{"compound": "carbon-depositing step CCHCHCC* → CHCHCC* + C* on the (111) face of molybdenum", "method": "optB88-vdW//rev-vdW-DF2", "remark": "the same calculation in rev-vdW-DF2 missed its lab check; a much lower path may exist", "activation barrier relative to the adsorbed reactant [eV]": 1.30}
{"compound": "elementary step CHNH2* + * → NH2* + CH* on Ru(0001)", "method": "r²SCAN+rVV10//rev-vdW-DF2", "remark": "the same calculation in rev-vdW-DF2 missed its lab check", "activation barrier relative to the adsorbed reactant [eV]": 0.88}